Computed values

## ordered PbS0.5Se0.5, isolated sheet
PBEsol results
remark: doubtful
electron affinity: 3.08 eV